| formula | symmetry | system | theory | remark | result |
|---|---|---|---|---|---|
| I41/amd TiO₂ (anatase) as a freestanding (001) slab 6 cation layers thick | - | relaxed in-plane lattice parameters, as-cut surface areas, clean surfaces | r2SCAN+rVV10 | not checked against measurements; the k-mesh can miss a band edge | EA (bulk band edge, mean of both faces) 4.93 eV |
| gas-phase reaction Rh(Me-amd)(CO)2 → Rh(Me-amd)(CO) + CO | - | Me-amd: N,N'-dimethylacetamidinate | rev-vdW-DF2//PBE0-D3(BJ) | not checked against measurements | enthalpy of reaction at 298 K 231.9 kJ/mol |
| Co(CH₃NC(CH₃)NCH₂) adsorbate on CoSi(100) with mixed Co/Si termination | - | - | rev-vdW-DF2 | - | C–C bond distance in the adsorbate 1.49 angstrom |
| the gas-phase dissociative electron attachment e⁻ + Mn(OH) → Mn + OH⁻ | - | - | ωB97M-V//ωB97X-D3(BJ) | not checked against measurements | thermochemical reaction threshold ΔE(0 K) 1.39 eV |
| (2×1) reconstruction of clean Si(001) | - | band of the rock of PH2 bonded to Si (one mode per cell) at the reacting site after the step PH3(g) → PH2* + H* (at the two atoms of one dimer (bare Si and bare Si)), cell area 2.4 nm² | rev-vdW-DF2 | the product may have lower forms | wave number (harmonic) 673 1/cm |
| anatase TiO2 with 4 interstitial H and 1 Ti vacancy in 16 formula units | - | lowest arrangement found, stress-free | HSE06 on r2SCAN+rVV10 geometries | the same calculation in r2SCAN+rVV10 missed its lab check; these methods wrongly put other TiO2 phases below rutile | energy with the rutile phase taken as zero -84.5 meV per formula unit |
| calcium ruthenium arsenide (CaRu₂As₂) | I4/mmm | structure optimized with r2SCAN | r2SCAN + spin-orbit coupling + Boltzmann transport with a constant relaxation time | the same calculation in r2SCAN missed its lab check on Hall coefficients for a constant mean free path | normal Hall coefficient at 295 K (low field along a, negative for n-type conduction) 4.00 ×10⁻¹⁰ m³/C; ordinary Hall resistivity per unit field ρH/B at 295 K for weak B along c (negative for electron-like conduction) -1.94 ×10⁻¹⁰ m³/C; ordinary ⟨RH⟩ (295 K, B → 0, orientation average) 2.02 ×10⁻¹⁰ m³/C |
| unsupported (011) nanosheet comprising 8 cationic layers of orthorhombic Pca21-HfO₂ | - | polar axis along c, 1×2 cell, F⁻ adsorption on the positive face and F-for-O substitution on the negative face, 3 of each per 74 Å² cell | r2SCAN on r2SCAN+rVV10 geometries | not checked against measurements | bulk energy of the parent phase with respect to monoclinic P21/c bulk 61.7 meV per cation |